* clean Si(001)-(2×1) surface, band of the symmetric Ge-H stretch of GeH2 bonded to Ge and Si (one mode per cell) at the reacting site after the step Ge2H6(g) → Ge2H5* + H* (at neighbouring atoms of two dimers in one row (bare Si and bare Si)), lateral cell size 2.4 nm²: PBEsol (remark: the product may have lower forms) harmonic wavenumber 2063 cm-1
* beta-Si3N4 (P63/m), C on Si's site next to C on Si's site, charge -2, Cs symmetry, local vibrational mode: the 3rd highest of 3 found about its light atoms, in a phonon gap: RPBE at r2SCAN's lattice (remark: its lab check passed, but had no case like this; further local modes may be missing; may lie within the host's longitudinal optical band) harmonic wavenumber (84-site cell, one k-point) 751 cm-1
* hydroxylated (-111) face of monoclinic-phase HfO2 with singly coordinated OH at 2.3 nm⁻² and bridging OH at 2.3 nm⁻², band of the rock of CH3 bonded to C (mixed with the twist of CH2 bonded to C and S; C-C stretch of CH3 bonded to C; the higher in wavenumber of 2 such; 2 modes per cell) at the reacting site after the step OH* + EtSH → SEt* + H2O, lateral cell size 1.3 nm²: PBEsol (remark: such values missed their lab check in r2SCAN+rVV10; the product may have lower forms) harmonic wavenumber (intensity-weighted mean) 1027 cm-1
* IGZO (InGaZnO4) (#10), O–Al defect pair (O_i–Al_Ga), Ga and Zn ordered in rows, charge 0, Cs symmetry, local vibrational mode: the 2nd highest of 2, shared by the defect's O and Al: RPBE at r2SCAN's lattice (remark: its lab check passed, but had no case like this; may lie within the host's longitudinal optical band) harmonic wavenumber 699 cm-1